Simulation summary

When PtBrCl [Pmn2₁] is calculated with r2SCAN+rVV10, the net spin moment is 0.00 μB/atom.
When YAgTe₂ [P4̄2₁m] is calculated with r2SCAN+rVV10, the net spin moment is 0.00 μB/atom.
When telluronevskite (Bi3TeSe2) [P-3m1] is calculated with r2SCAN+D4, the net spin moment is 0.00 μB/atom.
When ThNBr [P4/nmm] is calculated with r2SCAN+D4, the net spin moment is 0.00 μB/atom.
We ran r²SCAN on Mo₂MnSi₂ [P4/mbm] and found that its net spin moment is 0.00 μB/atom.
We ran r²SCAN on La₂NiCoO₆ [P2₁/c] and found that its net spin moment is 0.10 μB/atom.
We ran r²SCAN on FeNiB₂ [Pmmn] and found that its net spin moment is 0.46 μB/atom.
We ran r2SCAN+rVV10 on Ca₂Bi [P6̄2m] and found that its net spin moment is 0.33 μB/atom.
We ran r2SCAN+rVV10 on filled skutterudite YOs₄P₁₂ and found that its net spin moment is 0.00 μB/atom.
We ran r2SCAN+rVV10 on Ca3As2 [P-4m2] and found that its net spin moment is 0.00 μB/atom.
When KVF₆ [R3̄] is calculated with r2SCAN+U, the net spin moment is 0.00 μB/atom.
When CoSeS [Pmn21] is calculated with r²SCAN, the net spin moment is 0.33 μB/atom.
We ran r²SCAN on VBeSi [Pnma] and found that its net spin moment is 0.00 μB/atom.
When Li₂MoO₄ [I4̄2d] is calculated with r²SCAN, the net spin moment is 0.00 μB/atom.
We ran r2SCAN+rVV10 on RbYSc₂Se₅ [P2₁/m] and found that its net spin moment is 0.00 μB/atom.
When KTcH7 [I4/mmm] is calculated with r²SCAN, the net spin moment is 0.00 μB/atom.
When Sn₆As₂Te₃ [R3̄m] is calculated with r2SCAN+rVV10, the net spin moment is 0.00 μB/atom.
We ran r²SCAN on Co₂Be₂Si [I4/mmm] and found that its net spin moment is 0.00 μB/atom.
When SrZnIn2Se4 [Cmc21] is calculated with r2SCAN+rVV10, the net spin moment is 0.00 μB/atom.
When Hg2PdPtTe4 [P-3m1] is calculated with r²SCAN, the net spin moment is 0.00 μB/atom.
When K2Hg6S7 [P-421m] is calculated with HSEsol, the net spin moment is 0.00 μB/atom.
When NbOI₂ [C2] is calculated with PBE, the net spin moment is 0.00 μB/atom.
When P₂O₅ [Fdd2] is calculated with PBE, the net spin moment is 0.00 μB/atom.
When MnFe₂Se₄ [P222] is calculated with r²SCAN, the net spin moment is 0.00 μB/atom.
We ran r²SCAN on Lu2(O2)3 [P63/mmc] and found that its net spin moment is 0.00 μB/atom.
When Hf3Zr2N6 [C2/m] is calculated with r²SCAN, the net spin moment is 0.00 μB/atom.
When LuPt₂Sn [P6₃/mmc] is calculated with r²SCAN, the net spin moment is 0.00 μB/atom.
We ran r²SCAN on Mg2Pt2In [P-3m1] and found that its net spin moment is 0.00 μB/atom.
When Ti(PO4)F [C2/c] is calculated with r2SCAN+rVV10, the net spin moment is 0.00 μB/atom.
When ScCuAuZn [P4/nmm] is calculated with r²SCAN, the net spin moment is 0.00 μB/atom.
When EuPt₂Al₂ [P4/nmm] is calculated with r²SCAN (remark: the magnetic order is undecided), the net spin moment is 0.00 μB/atom.
When Re₂FeSi [Fm3̄m] is calculated with r²SCAN, the net spin moment is 0.00 μB/atom.